We ran r²SCAN+rVV10 on the reaction SiCl3* + H* → SiCl2* + HCl(g) (elimination from an adsorbed fragment; the group's Cl leaves with the other site's H, and its Si atom bonds to that site) at two bonded surface atoms (Si-SiCl3 and Si-H) on otherwise H-passivated Si(110) surface (slab area 1.25 nm² per cell) and found that its μz(TS) − μz(initial surface) per cell with z pointing out of the surface is -0.30 e Å, its q_Hirshfeld(reacting H) at the TS is -0.03 e, its q_Hirshfeld(reacting Cl) at the TS is -0.26 e and its change in slab dipole per cell along the outward normal from before to after the step, once any volatile product has left is 0.04 e Å.